DFT results

## Ge diffusion along the Σ11 (113)[1-10] symmetric tilt grain boundary in fcc Cu
DFT (PBEsol) results
remark: the same calculation in r2SCAN missed its lab check
substitutional Ge energy relative to the most stable Ge site there: 0.00 eV
E(Ge_Cu + V_Cu pair) − E(most stable Ge state there): 0.90 eV